According to r2SCAN + transition-state theory, interstitial H in non-crystalline Ga2O3 (180-atom supercell, sample 3) (remark: a learned potential made the glass; the activation energy is too high, to judge by measurements) has a log₁₀(D / cm² s⁻¹) at 100 °C for E_F = E_CBM, including trapping at q = -1 of -14.2, a log₁₀(D / cm² s⁻¹) at 200 °C for E_F = E_CBM, including trapping at q = -1 of -11.6, a log₁₀(D / cm² s⁻¹) at 300 °C for E_F = E_CBM, including trapping at q = -1 of -10.0 and a log₁₀(D / cm² s⁻¹) at 400 °C for E_F = E_CBM, including trapping at q = -1 of -8.8.

According to HSE06 (relaxed in HSE06) + transition-state theory with r2SCAN prefactors, H interstitial in amorphous In-Ga-Zn-O (In:Ga:Zn = 1:4:1) (174-atom supercell, sample 5) (remark: a learned potential made the glass; the activation energy is too high, to judge by measurements) has a log₁₀(D / cm² s⁻¹) at 300 °C for E_F = E_CBM, including trapping at q = -1 of -13.4.

At the HSE06 + transition-state theory with r2SCAN prefactors level, H interstitial in amorphous In-Ga-Zn-O (In:Ga:Zn = 1:2:1) (averaged across samples) (remark: a learned potential made the glass; the activation energy is too high, to judge by measurements) shows a log10 of the defect diffusion coefficient in cm²/s for charge state +1 at 100 °C of -17.9, a log10 of the defect diffusion coefficient in cm²/s for charge state +1 at 200 °C of -14.4, a log10 of the defect diffusion coefficient in cm²/s for charge state +1 at 300 °C of -12.2 and a log10 of the defect diffusion coefficient in cm²/s for charge state +1 at 400 °C of -10.6.

At the HISS + transition-state theory with r2SCAN prefactors level, H interstitial in amorphous In-Sn-Zn-O (In:Sn:Zn = 1:1:1) (150-atom supercell, sample 1) (remark: a learned potential made the glass; the activation energy is too high, to judge by measurements on In-Ga-Zn oxides) shows a log10 of the defect diffusion coefficient in cm²/s for charge state +1 at 100 °C of -23.4, a log10 of the defect diffusion coefficient in cm²/s for charge state +1 at 200 °C of -18.7, a log10 of the defect diffusion coefficient in cm²/s for charge state +1 at 300 °C of -15.6 and a log10 of the defect diffusion coefficient in cm²/s for charge state +1 at 400 °C of -13.5.

At the DD-PBE0 + transition-state theory with r2SCAN prefactors level, O vacancy in amorphous In–Ga–Zn–O with a cation ratio In:Ga:Zn of 4:1:1 (174-atom supercell, sample 5) (remark: a learned potential made the glass; not checked against measurements; a lower path may be missing) shows a log10 of the defect diffusion coefficient in cm²/s for charge state +2 at 100 °C of -22.0.

At the HSE06 (relaxed in HSE06) + transition-state theory with r2SCAN prefactors level, O vacancy in amorphous In–Ga–Zn–O with a cation ratio In:Ga:Zn of 2:1:1 (171-atom supercell, sample 2) (remark: a learned potential made the glass; not checked against measurements; corrected for the glass's own relaxation) shows a log10 of the defect diffusion coefficient in cm²/s for charge state +2 at 100 °C of -17.1 and a log10 of the defect diffusion coefficient in cm²/s for charge state +2 at 200 °C of -13.5.

According to HSE06 (relaxed in HSE06) + transition-state theory with r2SCAN prefactors, H_i defect in amorphous In-Zn oxide, cation ratio In:Zn = 2:1 (averaged across samples) (remark: a learned potential made the glass; the activation energy is too high, to judge by measurements) has a log₁₀(D / cm² s⁻¹) at 100 °C for E_F = E_CBM, including trapping at q = -1 of -18.2, a log₁₀(D / cm² s⁻¹) at 200 °C for E_F = E_CBM, including trapping at q = -1 of -14.7 and a log₁₀(D / cm² s⁻¹) at 300 °C for E_F = E_CBM, including trapping at q = -1 of -12.3.

According to HSE06 + transition-state theory with r2SCAN prefactors, H_i defect in amorphous In-Zn oxide, cation ratio In:Zn = 1:5 (150-atom supercell, sample 6) (remark: a learned potential made the glass; the activation energy is too high, to judge by measurements) has a log10 of the defect diffusion coefficient in cm²/s for charge state +1 at 100 °C of -14.0.

At the HSE06 (relaxed in HSE06) + transition-state theory with r2SCAN prefactors level, H interstitial in amorphous In-Hf-Zn-O (In:Hf:Zn = 3:1:2) (145-atom supercell, sample 6) (remark: a learned potential made the glass; the activation energy is too high, to judge by measurements on In-Ga-Zn oxides; corrected for the glass's own relaxation) shows a log10 of the defect diffusion coefficient in cm²/s for charge state +1 at 100 °C of -23.3, a log10 of the defect diffusion coefficient in cm²/s for charge state +1 at 200 °C of -18.5, a log10 of the defect diffusion coefficient in cm²/s for charge state +1 at 300 °C of -15.4 and a log10 of the defect diffusion coefficient in cm²/s for charge state +1 at 400 °C of -13.2.

According to DD-PBE0 + transition-state theory with r2SCAN prefactors, low-density amorphous InGaZnO4 (mass density 5.53 g/cm³) containing an H_i defect (168-atom supercell, sample 8) (remark: a learned potential made the glass; the activation energy is too high, to judge by measurements) has a log10 of the defect diffusion coefficient in cm²/s for charge state +1 at 100 °C of -19.4, a log10 of the defect diffusion coefficient in cm²/s for charge state +1 at 200 °C of -15.6, a log10 of the defect diffusion coefficient in cm²/s for charge state +1 at 300 °C of -13.0 and a log10 of the defect diffusion coefficient in cm²/s for charge state +1 at 400 °C of -11.3.

At the HISS + transition-state theory with r2SCAN prefactors level, O vacancy in amorphous In–Ga–Zn–O with a cation ratio In:Ga:Zn of 2:1:2 (161-atom supercell, sample 7) (remark: a learned potential made the glass; not checked against measurements) shows a log10 of the defect diffusion coefficient in cm²/s for charge state +2 at 100 °C of -23.0 and a log10 of the defect diffusion coefficient in cm²/s for charge state +2 at 200 °C of -18.1.

At the r2SCAN + transition-state theory level, H interstitial in amorphous In-Ga-Zn-O (In:Ga:Zn = 2:2:1) (168-atom supercell, sample 3) (remark: a learned potential made the glass; the activation energy is too high, to judge by measurements) shows a log₁₀(D / cm² s⁻¹) at 100 °C for E_F = E_CBM, including trapping at q = -1 of -18.1 and a log₁₀(D / cm² s⁻¹) at 200 °C for E_F = E_CBM, including trapping at q = -1 of -14.6.

At the r2SCAN + transition-state theory level, vacant O site in amorphous Ga–Zn oxide (Ga:Zn = 1:5) (averaged across samples) (remark: a learned potential made the glass; not checked against measurements) shows a log₁₀(D / cm² s⁻¹) at 100 °C for E_F = E_CBM, including trapping at q = 0 of -21.5.

At the r2SCAN + transition-state theory level, H interstitial in amorphous In-Sn-Zn-O (In:Sn:Zn = 4:1:1) (150-atom supercell, sample 2) (remark: a learned potential made the glass; the activation energy is too high, to judge by measurements on In-Ga-Zn oxides) shows a log10 of the defect diffusion coefficient in cm²/s for charge state +1 at 100 °C of -15.7, a log10 of the defect diffusion coefficient in cm²/s for charge state +1 at 200 °C of -12.7, a log10 of the defect diffusion coefficient in cm²/s for charge state +1 at 300 °C of -10.9 and a log10 of the defect diffusion coefficient in cm²/s for charge state +1 at 400 °C of -9.6.

At the HSE06 (relaxed in HSE06) + transition-state theory with r2SCAN prefactors level, H_i defect in amorphous In-Ti oxide, cation ratio In:Ti = 5:1 (155-atom supercell, sample 6) (remark: a learned potential made the glass; the activation energy is too high, to judge by measurements on In-Ga-Zn oxides) shows a log10 of the defect diffusion coefficient in cm²/s for charge state +1 at 100 °C of -18.6, a log10 of the defect diffusion coefficient in cm²/s for charge state +1 at 200 °C of -14.8, a log10 of the defect diffusion coefficient in cm²/s for charge state +1 at 300 °C of -12.3 and a log10 of the defect diffusion coefficient in cm²/s for charge state +1 at 400 °C of -10.7.

At the r2SCAN + transition-state theory level, interstitial H in amorphous Sn-Zn oxide (Sn:Zn = 1:1) (155-atom sample no. 1) (remark: a learned potential made the glass; the activation energy is too high, to judge by measurements on In-Ga-Zn oxides) shows a log10 of the defect diffusion coefficient in cm²/s for charge state +1 at 100 °C of -18.8, a log10 of the defect diffusion coefficient in cm²/s for charge state +1 at 200 °C of -15.2, a log10 of the defect diffusion coefficient in cm²/s for charge state +1 at 300 °C of -12.7 and a log10 of the defect diffusion coefficient in cm²/s for charge state +1 at 400 °C of -11.0.